Computed values

When In3Ta2Zr4N3 (C2/c) is calculated with r2SCAN meta-GGA, the nearest neighbours (Ta–N) is 2.18 Å, the nearest neighbours (Zr–N) is 2.26 Å and the nearest neighbours (In–In) is 3.06 Å.
We ran r2SCAN meta-GGA on CrAg3S4 (Pmn2_1) and found that its nearest neighbours (Cr–S) is 2.14 Å and its nearest neighbours (Ag–S) is 2.50 Å.
We ran r2SCAN meta-GGA on Sr2La3PaN6 (C2/m) and found that its nearest neighbours (Pa–N) is 2.35 Å, its nearest neighbours (La–N) is 2.49 Å and its nearest neighbours (Sr–N) is 2.74 Å.
We ran r2SCAN meta-GGA on Sc3RbO5 (Pnma) and found that its nearest neighbours (Sc–O) is 2.01 Å and its nearest neighbours (Rb–O) is 2.88 Å.
When Ir2WTa (P4/mmm) is calculated with r2SCAN meta-GGA, the nearest neighbours (Ta–Ir) is 2.78 Å and the nearest neighbours (W–Ir) is 2.78 Å.
We ran r2SCAN+rVV10 on PuPbNa2Te4 (P2/m) and found that its nearest neighbours (Pu–Te) is 3.04 Å, its nearest neighbours (Na–Te) is 3.18 Å and its nearest neighbours (Pb–Te) is 3.20 Å.
When InHgTlF2 (P2_1/m) is calculated with r2SCAN+rVV10, the nearest neighbours (In–F) is 2.23 Å, the nearest neighbours (Tl–F) is 2.59 Å and the nearest neighbours (Hg–In) is 3.17 Å.
When U2SrS6 (P-31m) is calculated with r2SCAN+rVV10, the nearest neighbours (U–S) is 2.61 Å and the nearest neighbours (Sr–S) is 3.02 Å.
We ran r2SCAN+U on U2BaNa2O7 (I4/mmm) and found that its nearest neighbours (U–O) is 2.01 Å, its nearest neighbours (Na–O) is 2.33 Å and its nearest neighbours (Ba–O) is 2.95 Å.
We ran r2SCAN meta-GGA on PdTl2Na2O6 (C2/m) and found that its nearest neighbours (Pd–O) is 2.00 Å, its nearest neighbours (Tl–O) is 2.27 Å and its nearest neighbours (Na–O) is 2.36 Å.
We ran r2SCAN meta-GGA on Sr3Au4Al7 (C2/m) and found that its nearest neighbours (Au–Al) is 2.62 Å and its nearest neighbours (Sr–Au) is 3.18 Å.
When YCuSe2 (P3m1) is calculated with r2SCAN meta-GGA, the nearest neighbours (Cu–Se) is 2.42 Å and the nearest neighbours (Y–Se) is 2.80 Å.